Formula, Space group, Case, Theory, Remark, Result
Co1 Mo1 Ti2, Fm-3m, "Hf on the Ti site, site fraction 1/16", PET-OMat-S (machine-learned potential), -, energy of substitution 0.33 eV
C1 N4 Ti5(1 1 0) surface, I4/mmm, thickness t = 8.4 Å, HSE12s, -, density of states N(E) averaged over approximately E_F ± 0.2 eV 0.305 states/eV per atom
O3 Si1 Zn1(0 1 0) surface, Pnc2, thickness t = 14.4 Å, SevenNet-l3i5+D3(BJ) (machine-learned potential), -, surface energy σ 1.06 J/m2
Zn3SbI3, Pm, "As substituting for Sb, 1 in 4", GGA-PBEsol, -, theoretical largest eigenvalue gap in the neighborhood of the Fermi level 1.069 eV; theoretical E_LUMO − E_HOMO 1.069 eV
Au5 Cu6 Ni1(0 1 0) surface, Cmmm, thickness t = 11.7 Å, r2SCAN meta-GGA, -, theoretical band gap 0.00 eV
Mg1 Sn1 Zr2, I4/mmm, -, GGA-PBEsol, -, bulk modulus B_0 95 GPa
C4 Si3 W1, Fmm2, -, r2SCAN meta-GGA, "doubtful: the cells may be in different spin or electronic states, so their differences needn't come from the stated change", density of states N(E) averaged over approximately E_F ± 0.4 eV 0.500 states/eV per atom
Al2 As3 Ga1(0 1 0) surface, Pmn21, thickness t = 12.1 Å, HISS, doubtful: it includes the strain energy of another functional's geometry, surface energy σ 0.89 J/m2
Ir1 Ta1, Pmma, "Cu on the Ir site (site 1 of 2), site fraction 1/12", optB86b-vdW, doubtful: it includes the strain energy of another functional's geometry, energy of substitution 1.46 eV
Cs4KH5, -, "(11-20) film, about 9 Å thick (on the ordered crystal's own axes), with Tl for the outermost Cs", GGA-PBEsol, -, EA 2.16 eV
Ti2SiN, P63/mmc, "neutral N-on-Si antisite, 32-atom cell", r2SCAN meta-GGA, -, density of states N(E) averaged over approximately E_F ± 0.4 eV 0.424 states/eV per atom
Al1 Fe1 Ni6, P4/mmm, -, GGA-PBEsol, -, lattice constant a 3.507 Å; cell parameter along the c axis 6.984 Å; density 8.409 g/cm^3; mean nearest-neighbour distance 2.458 Å; mean nearest-neighbour (NN) distance of aluminum for a coordination number of 12 2.492 Å
Al1 Co1 Fe1, P3m1, "neutral antisite Al on the Co sublattice (14-fold site), 36-site supercell, all Δμ = 0 relative to the elemental phases", AM05, doubtful: it includes the strain energy of another functional's geometry, formation energy 0.26 eV
NbMo3Se6Te2, P3m1, "neutral Mo vacancy (site 2 of 3), 36-atom cell", HSE03, -, density of states N(E) averaged over approximately E_F ± 0.4 eV 0.375 states/eV per atom
Ag3 Ge1 Mg4, R-3m, "neutral Ag vacancy defect (14-fold site), supercell of 32 atoms", r2SCAN meta-GGA, -, density of states N(E) averaged over approximately E_F ± 0.4 eV 0.265 states/eV per atom
Al1 In1 O3(11-20) surface, R3c, thickness t = 10.3 Å, PBEsol+D3(BJ), -, valence band maximum below the vacuum level 6.65 eV